{"compound": "tetragonal Sn₃Sr₄O₁₀", "space_group": "I4/mmm, tetragonal", "system": "(001) slab, O-terminated, with Sr beneath", "method": "r2SCAN", "Δz of surface O (positive away from the slab center) [Å]": -0.01}
{"compound": "tetragonal Rh₄Sc₅Si₁₀", "space_group": "P4/mbm, tetragonal", "system": "(110) slab, terminated by a half layer of Sc, with 2 Si beneath", "method": "r2SCAN", "Δz of surface Sc (positive away from the slab center) [Å]": -0.24}
{"compound": "tetragonal FePrGe₃", "space_group": "I4mm, tetragonal", "system": "(110) slab, terminated by a half layer of Ge, with PrFeGe beneath", "method": "r2SCAN", "Δz of surface Ge (positive away from the slab center) [Å]": -0.23}
{"compound": "monoclinic FeGe₂", "space_group": "C2/m, monoclinic", "system": "(201̄) slab, Ge-terminated, with Ge and Fe beneath", "method": "r2SCAN", "Δz of surface Ge (positive away from the slab center) [Å]": -0.10}
{"compound": "orthorhombic CrSc₂C₃", "space_group": "Pbam, orthorhombic", "system": "(100) slab, terminated by Sc (out of ScC), with Cr, C, C (out of ScC), C, 2 Sc, C and ScC beneath", "method": "r2SCAN", "Δz of surface Sc (positive away from the slab center) [Å]": -0.26}
{"compound": "orthorhombic ScAsO₄", "space_group": "Cmcm, orthorhombic", "system": "(112) slab, O-terminated, with O beneath", "method": "r2SCAN", "Δz of surface O (positive away from the slab center) [Å]": -0.44}
{"compound": "orthorhombic IrRu₇O₁₆", "space_group": "Immm, orthorhombic", "system": "(010) slab, terminated by 4 O, with Ru₇IrO₈ beneath", "method": "r2SCAN", "Δz of surface O (positive away from the slab center) [Å]": 0.01}
{"compound": "monoclinic Y₅LaS₆", "space_group": "C2/m, monoclinic", "system": "(131) slab, Y5LaS6-terminated, with Y5LaS6 beneath", "method": "r2SCAN", "Δz of surface Y (positive away from the slab center) [Å]": -0.19, "Δz of surface La (positive away from the slab center) [Å]": -0.05}
{"compound": "orthorhombic CuTiGe", "space_group": "Pnma, orthorhombic", "system": "(100) slab, Ti-terminated, with Cu beneath", "method": "r2SCAN", "Δz of surface Ti (positive away from the slab center) [Å]": -0.40}
{"compound": "orthorhombic AuTh", "space_group": "Cmcm, orthorhombic", "system": "(110) slab, Th-terminated, with Au beneath", "method": "r2SCAN", "Δz of surface Th (positive away from the slab center) [Å]": -0.30}
{"compound": "tetragonal PdLaSb₂", "space_group": "P4/nmm, tetragonal", "system": "(101) slab, Sb-terminated, with PdSb beneath", "method": "r2SCAN+rVV10", "Δz of surface Sb (positive away from the slab center) [Å]": 0.15}
{"compound": "cubic Ga₄As₃N", "space_group": "P4̄3m, cubic", "system": "(100) slab, terminated by a half layer of As, with 2 Ga beneath", "method": "r2SCAN", "Δz of surface As (positive away from the slab center) [Å]": 0.04}
{"compound": "WNiP", "space_group": "P-62m", "system": "(10-10) surface, ending in W over P", "method": "r2SCAN", "Δz of surface W (positive away from the slab center) [Å]": -0.23}
{"compound": "trigonal Ca₂BaTe₃", "space_group": "P3̄m1, trigonal", "system": "(101̄0) slab, terminated by Ca (out of CaTe), with Te (out of CaTe) and BaTe beneath", "method": "r2SCAN+rVV10", "Δz of surface Ca (positive away from the slab center) [Å]": -0.76}
{"compound": "tetragonal Mn₃Ge₅", "space_group": "P4̄n2, tetragonal", "system": "(001) slab, terminated by a half layer of MnGe₂, with Mn beneath", "method": "r2SCAN", "Δz of surface Mn (positive away from the slab center) [Å]": -0.24, "Δz of surface Ge (positive away from the slab center) [Å]": 0.16}
{"compound": "rock-salt ThC", "space_group": "Fm3̄m, cubic", "system": "(110) slab, terminated by a half layer of ThC, with ThC beneath", "method": "r2SCAN", "Δz of surface Th (positive away from the slab center) [Å]": -0.27, "Δz of surface C (positive away from the slab center) [Å]": -0.42}
{"compound": "tetragonal AgBa₂TeO₆", "space_group": "I4/m, tetragonal", "system": "(001) slab, terminated by a half layer of Ba, with O beneath", "method": "r2SCAN", "Δz of surface Ba (positive away from the slab center) [Å]": -0.48}
{"compound": "Sr2Ag2NiO2Se2", "space_group": "I4/mmm", "system": "(001) surface, ending in half a plane of Ag over Se", "method": "r2SCAN", "Δz of surface Ag (positive away from the slab center) [Å]": -0.72}
{"compound": "monoclinic CuLaTeSe", "space_group": "P2₁/c, monoclinic", "system": "(011) slab, Cu-terminated, with Te beneath", "method": "r2SCAN+rVV10", "Δz of surface Cu (positive away from the slab center) [Å]": -1.37}
{"compound": "orthorhombic Cu₃Ni", "space_group": "Pmmm, orthorhombic", "system": "(012) slab, Cu3Ni-terminated, with Cu3Ni beneath", "method": "r2SCAN", "Δz of surface Cu (positive away from the slab center) [Å]": -0.01, "Δz of surface Ni (positive away from the slab center) [Å]": -0.06}
{"compound": "Cu3Au-type Pt₃Zr", "system": "(110) slab, terminated by a half layer of ZrPt, with 2 Pt beneath", "method": "r2SCAN", "Δz of surface Zr (positive away from the slab center) [Å]": -0.22, "Δz of surface Pt (positive away from the slab center) [Å]": -0.16}
{"compound": "triclinic Cs₂PSe₅", "space_group": "P1̄, triclinic", "system": "(001) slab, Se-terminated, with Cs beneath", "method": "r2SCAN+rVV10", "Δz of surface Se (positive away from the slab center) [Å]": -0.07}
{"compound": "orthorhombic AuCa₂", "space_group": "Pnma, orthorhombic", "system": "(100) slab, Ca-terminated, with Ca beneath", "method": "r2SCAN", "Δz of surface Ca (positive away from the slab center) [Å]": -0.22}
{"compound": "rhombohedral InScO₃", "space_group": "R3̄, rhombohedral", "system": "(0001) slab, In-terminated, with 3 O beneath", "method": "r2SCAN", "Δz of surface In (positive away from the slab center) [Å]": -0.70}
{"compound": "Al2TiO5", "space_group": "Cmc21", "system": "(010) surface, ending in O over O and Ti", "method": "r2SCAN", "Δz of surface O (positive away from the slab center) [Å]": -0.61}
{"compound": "wurtz-stannite CdLi₂SiS₄", "system": "(120) slab, Li-terminated, with S, Cd, a half layer of S and S beneath", "method": "r2SCAN", "Δz of surface Li (positive away from the slab center) [Å]": -0.28}
{"compound": "rhombohedral Mn₂S₃", "space_group": "R3̄, rhombohedral", "system": "(0001) slab, terminated by a half layer of Mn, with 3 S beneath", "method": "r2SCAN", "Δz of surface Mn (positive away from the slab center) [Å]": -0.58}
{"compound": "hexagonal SnTi₂", "space_group": "P6₃/mmc, hexagonal", "system": "(112̄0) slab, SnTi2-terminated, with SnTi2 beneath", "method": "r2SCAN", "Δz of surface Sn (positive away from the slab center) [Å]": 0.31}
{"compound": "monoclinic CrAgP₂S₆", "space_group": "P2/c, monoclinic", "system": "(010) slab, Ag-terminated, with 2 S beneath", "method": "r2SCAN+rVV10", "Δz of surface Ag (positive away from the slab center) [Å]": -0.51}
{"compound": "thenardite-type Cd₂SiO₄", "system": "(111) slab, Cd-terminated, with O beneath", "method": "r2SCAN", "Δz of surface Cd (positive away from the slab center) [Å]": -0.32}
{"compound": "orthorhombic Tl₅Th₃", "space_group": "Cmcm, orthorhombic", "system": "(111) slab, Tl-terminated, with Tl and Th beneath", "method": "r2SCAN", "Δz of surface Tl (positive away from the slab center) [Å]": 0.04}
{"compound": "hexagonal MnSb", "system": "(0001) slab, terminated by a half layer of Mn, with Sb beneath", "method": "r2SCAN", "Δz of surface Mn (positive away from the slab center) [Å]": -0.18}